DFT results

Q: What does r2SCAN+D3(BJ) give for NaS$_2$TaO$_7$ (Cmcm)?
A: The density is 4.287 g/cm³, the ⟨d$_{NN}$⟩ is 1.680 Å, the cell length a is 11.03 Å, the cell parameter along the b axis is 7.459 Å, the c-axis lattice parameter is 7.160 Å and the Na-site bond length averaged over the 4 nearest neighbours is 2.367 Å.

Task: estimate the DFT (PBEsol) result for BiCsSe$_2$ (R$\bar{3}$m).
Answer: density 6.280 g/cm³, ⟨d$_{NN}$⟩ 3.104 Å, cell length a 4.296 Å, c-axis lattice parameter 24.81 Å and Bi-site bond length averaged over the 6 nearest neighbours 2.961 Å

Q: What does DFT (r2SCAN) give for Mo$_2$RhAg$_5$ (Amm2)?
A: The density is 10.55 g/cm³, the ⟨d$_{NN}$⟩ is 2.690 Å, the cell length a is 4.551 Å, the cell parameter along the b axis is 5.522 Å, the c-axis lattice parameter is 10.45 Å and the Ag-site bond length averaged over the 12 nearest neighbours is 2.868 Å.

Q: What does DFT (r2SCAN) give for Zr4AuAsO2 (P-6m2)?
A: The density is 8.542 g/cm³, the ⟨d$_{NN}$⟩ is 2.430 Å, the cell length a is 3.446 Å, the c-axis lattice parameter is 12.64 Å and the Zr-site bond length averaged over the 3 nearest neighbours is 2.318 Å.

Task: estimate the DFT (PBEsol) result for Sr$_2$ScTaO$_6$ (P4/mmm).
Answer: density 6.248 g/cm³, ⟨d$_{NN}$⟩ 2.129 Å, cell length a 4.029 Å, c-axis lattice parameter 8.141 Å and Sr-site bond length averaged over the 12 nearest neighbours 2.869 Å

Q: What does DFT (PBEsol) give for ordered Ga$_{0.5}$Al$_{0.5}$Bi (Aem2)?
A: The density is 6.701 g/cm³, the ⟨d$_{NN}$⟩ is 2.742 Å, the cell length a is 8.997 Å, the cell parameter along the b axis is 8.976 Å and the c-axis lattice parameter is 12.63 Å.

Q: What does rev-vdW-DF2 give for VPtS$_2$Se$_2$ (Pm)?
A: The density is 6.708 g/cm³, the ⟨d$_{NN}$⟩ is 2.421 Å, the cell length a is 8.135 Å, the cell parameter along the b axis is 3.489 Å, the c-axis lattice parameter is 8.219 Å and the conventional unit cell angle β is 96.58 degrees.

Q: What does r2SCAN+D3(BJ) give for V$_2$MoSe$_6$ (P$\bar{1}$) (ordered P$\bar{1}$ structure)?
A: The density is 6.139 g/cm³, the ⟨d$_{NN}$⟩ is 2.437 Å, the cell length a is 6.623 Å, the cell parameter along the b axis is 7.395 Å and the c-axis lattice parameter is 8.130 Å.

Q: What does DFT (r2SCAN) give for BaZrPbO5 (C2/c)?
A: The density is 6.397 g/cm³, the ⟨d$_{NN}$⟩ is 2.137 Å, the cell length a is 7.319 Å, the cell parameter along the b axis is 10.05 Å, the c-axis lattice parameter is 7.850 Å and the conventional unit cell angle β is 112.0 degrees.

Task: estimate the hybrid DFT (HSE06) result for TiSiO$_4$ (titanium orthosilicate) (F$\bar{4}$3m).
Answer: density 1.908 g/cm³, ⟨d$_{NN}$⟩ 1.646 Å, cell length a 7.869 Å and Ti-site bond length averaged over the 4 nearest neighbours 1.790 Å

Task: estimate the DFT (PBEsol) result for Nb$_2$MnSe$_4$ (C2/m) (↑↓↑↓ spin stacking of (001) planes).
Answer: density 6.932 g/cm³ and ⟨d$_{NN}$⟩ 2.555 Å

Q: What does hybrid DFT (HSE06) give for Ag$_2$SiTe$_3$ (Cc)?
A: The density is 5.680 g/cm³, the ⟨d$_{NN}$⟩ is 2.595 Å, the cell length a is 7.546 Å, the cell parameter along the b axis is 13.57 Å, the c-axis lattice parameter is 7.457 Å and the conventional unit cell angle β is 106.3 degrees.

Task: estimate the DFT (r2SCAN) result for Nb$_4$ZrC$_3$ (P6$_3$/mmc).
Answer: density 7.485 g/cm³, ⟨d$_{NN}$⟩ 2.322 Å, cell length a 3.151 Å, c-axis lattice parameter 25.74 Å and Zr-site bond length averaged over the 12 nearest neighbours 3.168 Å

Task: estimate the DFT (r2SCAN) result for ZrTiCoSi2 (I-4m2).
Answer: density 5.493 g/cm³, ⟨d$_{NN}$⟩ 2.479 Å, cell length a 3.797 Å, c-axis lattice parameter 10.66 Å and Ti-site bond length averaged over the 8 nearest neighbours 2.555 Å

Q: What does DFT (r2SCAN) give for Ba2FeF6 (I4/mmm) (spins alternating (110) planes)?
A: The density is 5.397 g/cm³ and the ⟨d$_{NN}$⟩ is 2.269 Å.

Task: estimate the DFT (r2SCAN) result for trigonal lithium hexafluorozirconate.
Answer: density 3.692 g/cm³, ⟨d$_{NN}$⟩ 2.007 Å, cell length a 4.951 Å, c-axis lattice parameter 4.641 Å and Zr-site bond length averaged over the 6 nearest neighbours 2.024 Å
In experiments on it, a = 4.98, c = 4.66 Å.

Q: What does DFT (r2SCAN) give for Be$_2$Zn$_5$S$_5$Se$_2$ (R3m)?
A: The density is 4.146 g/cm³, the ⟨d$_{NN}$⟩ is 2.265 Å, the cell length a is 3.765 Å, the c-axis lattice parameter is 64.92 Å and the Be-site bond length averaged over the 4 nearest neighbours is 2.232 Å.

Q: What does DFT (PBEsol) give for NpSn3 (Pm-3m) (+3% biaxial strain in the (001) plane)?
A: The density is 10.06 g/cm³, the ⟨d$_{NN}$⟩ is 3.230 Å, the minimum first-shell coordination distance d$_{min}$ of Np is 3.230 Å, the first-shell Np bond distance (max.) is 3.326 Å and the lattice strain Δd/d$_0$ of the (001) planes is -3.052 %.

Q: What does DFT (r2SCAN) give for Sc$_4$AuNi$_2$Zn (R$\bar{3}$m)?
A: The density is 6.706 g/cm³, the ⟨d$_{NN}$⟩ is 2.761 Å, the cell length a is 4.598 Å, the c-axis lattice parameter is 22.70 Å and the Au-site bond length averaged over the 8 nearest neighbours is 2.836 Å.

Task: estimate the r2SCAN+D3(BJ) result for Bi$_3$InSe$_6$ (R$\bar{3}$m) (R$\bar{3}$m-type order, 0% pairs of dissimilar atoms).
Answer: density 7.193 g/cm³, ⟨d$_{NN}$⟩ 2.849 Å, cell length a 4.091 Å and c-axis lattice parameter 116.2 Å

Task: estimate the DFT (r2SCAN) result for Ba$_2$CdBi$_2$ (Cmc2$_1$).
Answer: density 6.636 g/cm³, ⟨d$_{NN}$⟩ 3.224 Å, cell length a 5.026 Å, cell parameter along the b axis 18.74 Å, c-axis lattice parameter 8.554 Å and Cd-site bond length averaged over the 4 nearest neighbours 3.077 Å

Task: estimate the DFT (r2SCAN) result for CuMo$_7$ (P4/mmm).
Answer: density 9.950 g/cm³, ⟨d$_{NN}$⟩ 2.702 Å, cell length a 4.425 Å, c-axis lattice parameter 6.265 Å and Cu-site bond length averaged over the 8 nearest neighbours 2.730 Å

Task: estimate the DFT (r2SCAN) result for In$_4$ZnS$_3$ (P2/c).
Answer: density 5.768 g/cm³, ⟨d$_{NN}$⟩ 2.769 Å, cell length a 7.057 Å, cell parameter along the b axis 7.979 Å, c-axis lattice parameter 6.703 Å and conventional unit cell angle β 108.7 degrees

Task: estimate the DFT (PBEsol) result for ZrCo$_7$ (P$\bar{6}$m2).
Answer: density 9.111 g/cm³, ⟨d$_{NN}$⟩ 2.444 Å, cell length a 5.103 Å, c-axis lattice parameter 4.070 Å and Zr-site bond length averaged over the 12 nearest neighbours 2.568 Å